We ran HSE06 on Sn2NaCs (P21/c, #14) and found that its calculated band gap is 1.2 eV.
We ran PBE on Ta3BAs2 (P63/mmc) and found that its crystallographic density Dx is 12.34 g/cc, its formation energy with respect to competing phases is -3 meV per atom, its energy of cohesion is 6.74 eV atom⁻¹ and its density of states at the Fermi energy is 0.25 per eV per atom.
When FeCs2Cl4 (I4/mmm, #139) is calculated with r2SCAN+U+rVV10, the maximum local magnetic moment is 3.59 Bohr magnetons, the spontaneous magnetization is 0.00 T and the energy by which FM order is favored over the best competing order is -37 meV per magnetic atom.
We ran r2SCAN on RuUSb2 (P4/nmm, #129) and found that its crystallographic density Dx is 10.56 g/cc, its formation energy with respect to competing phases is -16 meV per atom, its energy of cohesion is 4.73 eV atom⁻¹ and its density of states at the Fermi energy is 0.68 per eV per atom.
We ran r2SCAN on ReTiP (Ima2, #46) and found that its crystallographic density Dx is 10.57 g/cc, its formation energy with respect to competing phases is -38 meV per atom, its energy of cohesion is 6.12 eV atom⁻¹ and its density of states at the Fermi energy is 0.39 per eV per atom.
We ran r2SCAN+rVV10 on HfSrP2 (R-3m, #166) and found that its crystallographic density Dx is 6.05 g/cc, its energy of cohesion is 5.34 eV atom⁻¹ and its density of states at the Fermi energy is 0.098 per eV per atom.
When ReCrLa2N6 (Fm-3m, #225) is calculated with r2SCAN, the maximum local magnetic moment is 0.62 Bohr magnetons, the spontaneous magnetization is 0.00 T, the Fermi-level spin polarization magnitude is 0.0 % and the energy by which FM order is favored over the best competing order is -14 meV per magnetic atom.
When W2ZnO4 (Fd-3m, #227) is calculated with r2SCAN+U, the maximum local magnetic moment is 1.47 Bohr magnetons, the spontaneous magnetization is 0.00 T and the energy by which FM order is favored over the best competing order is -385 meV per magnetic atom.
We ran r2SCAN on VMnGe (P-62m) and found that its shear modulus μ is 41 GPa and its modulus of elasticity in tension is 110 GPa.
When NiMgF5 (C2/c, #15) is calculated with r2SCAN+U, the calculated lowest direct bandgap is 1.68 eV.
When LaWN3 (lanthanum tungsten nitride) (Pna21, #33) (gap: G0W0, wavelength: 589, thickness: 500) is calculated with r2SCAN with independent particles and G0W0's gap, at long wavelengths, the index of refraction n(λ → ∞) at the independent-particle level is 3.31 and the Δn(ω→0) in the IPA is 0.337.
We ran r2SCAN+rVV10 on TaSnO2F3 (Cc, #9) (nonmagnetic calculation) and found that its ΔEf is -2.9 eV atom⁻¹.